LiBeAs (P4/nmm) | HSE | calculated smallest direct gap 1.981 eV
PdF4 (Fdd2), +2.4% biaxial strain in the (001) plane | HSE | calculated smallest direct gap 2.940 eV
Zn3WN4 (I-42m) | GGA-PBEsol | calculated smallest direct gap 2.256 eV
NaClF2 (P63/mmc) | HSE12 | calculated smallest direct gap 4.765 eV
RbHS (I4/m) | GGA-PBEsol | calculated smallest direct gap 3.369 eV
RbLiTeO4 (I-4) | HSE | calculated smallest direct gap 4.942 eV
RbYSeTe (R3m) | HSE | calculated smallest direct gap 3.072 eV
CuInGa4Te8 (P-42m) | r²SCAN+rVV10 | calculated smallest direct gap 0.630 eV
CuSi2P3 (Imm2), at 6 GPa | PBE0 | calculated smallest direct gap 0.895 eV
Ga2In2BN5 (Imm2) | HSE | calculated smallest direct gap 1.864 eV
Fr5CuO2Se (P4/mmm) | HSE | calculated smallest direct gap 1.521 eV
Rb2Cs2OBr2 (I4/mmm) | LC-ωPBE | calculated smallest direct gap 6.528 eV